NaLaHf2O6 [Cmmm] by DFT (PBE) → effective mass of electrons 0.93 mₑ
P-gold(I) bromide, +2.4% biaxial strain parallel to (001) by PBE+D3(BJ) → effective mass of electrons 0.92 mₑ
Sr$_{2}$HfSnO$_{6}$ [I4/m, No. 87] by DFT (PBEsol) → effective mass of electrons 0.38 mₑ
Cd$_{4}$Pb$_{2}$SeS$_{5}$ [P3m1, No. 156] by GLLB-SC (remark: doubtful) → effective mass of electrons 0.28 mₑ
SiS$_{2}$ (silicon disulfide) [P6$_{2}$22, No. 180] by DFT (r2SCAN) → effective mass of electrons 0.35 mₑ
GeO (germanium monoxide), 2D form by revPBE → effective mass of electrons 0.73 mₑ
InAu$_{7}$O$_{4}$ [C2/m, No. 12], +3% biaxial strain parallel to (100) by DFT (PBE) → effective mass of electrons 0.71 mₑ
KYTi$_{2}$O$_{6}$ [P4/mmm, No. 123] by TPSS (remark: doubtful) → effective mass of electrons 0.58 mₑ
ordered Al$_{0.25}$In$_{0.75}$N [Cm, No. 8], -1.5% biaxial strain parallel to (010) by DFT (LDA) → effective mass of electrons 0.10 mₑ
SnO2 [P6222] by DFT (PBE) → effective mass of electrons 0.36 mₑ; vs lab value: SnO2 (P42/mnm): electron mass 0.3 m_e (density-of-states)
Zr$_{2}$GeO$_{6}$ [P-3m1, No. 164] by DFT (PBE) → effective mass of electrons 1.12 mₑ
Ba$_{2}$YInSe$_{5}$ [Cmc2$_{1}$, No. 36], +4.5% (001) biaxial strain, out-of-plane dimension fixed by DFT (PBEsol) → effective mass of electrons 0.21 mₑ
Ag$_{6}$GeCrS$_{8}$ [Pm, No. 6] by r2SCAN+rVV10 (remark: doubtful: the gap is so narrow that the bands may be inverted) → effective mass of electrons 1.19 mₑ
SnGeSiN4 [Pm], -1% uniaxial strain along [100] by DFT (PBEsol) → effective mass of electrons 0.28 mₑ
B$_{2}$NP [R3m, No. 160] by GFN1-xTB (tight binding) → effective mass of electrons 0.70 mₑ
BiSb$_{3}$Pb$_{4}$O$_{14}$ [R-3m, No. 166] by PW91 → effective mass of electrons 1.50 mₑ
Pb$_{2}$GaSbO$_{6}$ [P4/mmm, No. 123] by vdW-DF-cx (remark: doubtful: the gap is so narrow that the bands may be inverted) → effective mass of electrons 0.18 mₑ
ordered Ge$_{0.5}$Si$_{0.5}$O$_{2}$ [Cc, No. 9], +2% biaxial strain parallel to (100) by DFT (r2SCAN) → effective mass of electrons 0.52 mₑ
ScGe2SbTe5 [P3m1] by DFT (r2SCAN) → effective mass of electrons 0.33 mₑ
Ba$_{2}$ZrTiO$_{6}$ [Amm2, No. 38], -1.5% biaxial strain parallel to (001) by DFT (PBE) → effective mass of electrons 0.66 mₑ
ordered Mg$_{0.25}$Zn$_{0.75}$O [P3m1, No. 156], +3% biaxial strain parallel to (0001) by PBE+D4 → effective mass of electrons 0.19 mₑ
Al$_{3}$PAs$_{2}$ [Imm2, No. 44] by r2SCAN+D3(BJ) (remark: doubtful) → effective mass of electrons 0.32 mₑ
W3MoSSe7 [P3m1], +2% biaxial strain in the (0001) plane by optB88-vdW → effective mass of electrons 0.47 mₑ
AlB$_{3}$N$_{4}$ [Imm2, No. 44], 3 GPa by r2SCAN+D3(BJ) → effective mass of electrons 0.56 mₑ